{"compound": "Mo3Ni", "space_group": "Pm-3n", "method": "PBEsol", "density of states within about 0.2 eV of the Fermi level [states/eV per atom]": 1.047, "shear modulus (Hill average) [GPa]": 115.9, "Young's modulus (Hill average) [GPa]": 304.3, "elastic constant C11 [GPa]": 511.6, "elastic constant C12 [GPa]": 150.1, "elastic constant C44 [GPa]": 85.41}
{"compound": "AgP3O6", "space_group": "P2/m", "method": "AM05", "hole mass (harmonic mean over directions) [m_e]": 1.073}
{"compound": "V4ZnC2Sb", "space_group": "P-6m2", "method": "SevenNet-0 (machine-learned potential)", "bulk modulus [GPa]": 135}
{"compound": "Pt2Cu5Ni intermetallic", "space_group": "I4/mmm, tetragonal", "system": "(100)-plane biaxial strain: +2%, cell clamped out of plane", "method": "HSE06", "remark": "doubtful: the average over energy may be far from the value at the Fermi level itself, and can even change the other way", "density of states within about 0.2 eV of the Fermi level [states/eV per atom]": 0.370}
{"compound": "LuGaO3 (lutetium gallium oxide)", "space_group": "R32, rhombohedral", "method": "PET-MAD-S 1.6 (machine-learned potential)", "elastic constant C44 [GPa]": 74.89, "Poisson's ratio (Hill average)": 0.314, "longitudinal speed of sound in a polycrystal [km/s]": 5.869, "transverse speed of sound in a polycrystal [km/s]": 3.058, "elastic Debye temperature [K]": 450.5}
{"compound": "Sc2HfS4 (scandium hafnium sulfide)", "space_group": "Cmmm, orthorhombic", "method": "WC", "density of states within about 0.2 eV of the Fermi level [states/eV per atom]": 0.403}
{"compound": "MnGe4 (manganese germanide)", "space_group": "Im-3m, cubic", "method": "TPSS", "remark": "doubtful: it includes the strain energy of another functional's geometry", "energy of formation [eV/atom]": 0.15}
{"compound": "NaAgGa2Te4 (sodium silver gallium telluride)", "space_group": "I-4, tetragonal", "system": "-1.5% (001) biaxial strain", "method": "r2SCAN", "volume [Å³/atom]": 32.2}
{"compound": "Ba2MgS2Cl2", "space_group": "I4/mmm, tetragonal", "method": "r2SCAN", "mean electronic relative permittivity": 3.727, "long-wavelength refractive index (mean over directions)": 1.931}
{"compound": "ordered Sn0.5Ge2.5C", "space_group": "R3m, rhombohedral", "system": "+0.75% (0001) biaxial strain", "method": "HSE06", "density of states within about 0.2 eV of the Fermi level [states/eV per atom]": 0.060, "energy relative to the unstrained cell [meV/atom]": 1.336, "mean in-plane stress, positive in tension [GPa]": 1.439}
{"compound": "TaNbCo6", "space_group": "P4/mmm", "method": "HSE06", "density of states within about 0.2 eV of the Fermi level [states/eV per atom]": 0.379}
{"compound": "TaCr2", "space_group": "Fd-3m", "method": "r2SCAN", "lattice constant a [Å]": 6.894, "density [g/cm³]": 11.55, "mean distance to the nearest neighbour [Å]": 2.577, "shortest distance from Ta to its first shell of neighbours [Å]": 2.858, "longest distance from Ta to its first shell of neighbours [Å]": 2.985, "lab value": "a = 6.961 Å (low-temperature, MgCu2 type); TaCr2 (C14, P63/mmc): density = 11.2 g/cm³"}